DFT results

- BaAuSn3 (I4mm): r2SCAN phonon-limited resistivity at 300 K along the best direction in r2SCAN 14.71 μΩ cm
- Sr2WO5 (#33): a learned potential, harmonic, on a structure that the potential relaxed and DFT didn't lowest optical phonon at Γ (negative if imaginary) by a learned potential -44 cm⁻¹, highest phonon at Γ without the LO shift by a learned potential 879 cm⁻¹, lowest phonon among the waves that double the cell (negative if imaginary) by a learned potential -69 cm⁻¹, most imaginary phonon (negative, or 0 if there is none) by a learned potential -69 cm⁻¹, top of the phonon spectrum by a learned potential 882 cm⁻¹
- Li2TlBi2 (#107): r2SCAN+rVV10, for the best-conducting or the mean polarisation energy of the lowest plasmon for the best-conducting or the mean polarisation 11.52 eV
- La2O2(CO3) (#63): r2SCAN volume 14.4 Å³ per atom
- Li2ScCu2As2 (#166): r2SCAN resistivity at 300 K of a square wire 8 nm wide in r2SCAN 72.1 μΩ cm
- ZrBe2 (P6/mmm): r2SCAN+rVV10 energy of formation -0.18 eV per atom
- Heusler LuPd2In (Fm-3m): r2SCAN phonon-limited resistivity at 300 K along the best direction in r2SCAN 15.15 μΩ cm, ratio of the highest to the lowest resistivity by direction in r2SCAN 1, phonon-limited resistivity at 77 K by Ziman's formula in r2SCAN 3.34 μΩ cm, rise of the phonon-limited resistivity with temperature at 300 K in r2SCAN 0.34 % per K, Drude lifetime of the electrons at 300 K 8.1 fs, plasma energy in r2SCAN 6.30 eV
- Al2HfO5 (#10): r2SCAN volume 13.3 Å³ per atom